Computed values

a-SiO₂/largely crystalline HfO₂ with a mixed MgO_x–NbO_x layer (50% Mg, 50% Nb, dose 10.9×10¹⁴ cations/cm²) by r2SCAN meta-GGA (remark: a learned potential made the glass; this method failed its lab check) -> threshold voltage shift -0.160 V, increase in total thickness (Δd) 3.581 Å, E_form per cation w.r.t. crystalline oxide -0.017 eV
Mo₃Si/AlGaAs₂(001) metal-semiconductor junction by r²SCAN with HSE06 band edges (remark: this method failed a lab check: a barrier's change between two contacts on one III–V crystal; this method failed a lab check: a barrier's change between two nitrides or other such compounds on Si or Ge) -> electron Schottky barrier 0.85 eV, hole Schottky barrier 0.89 eV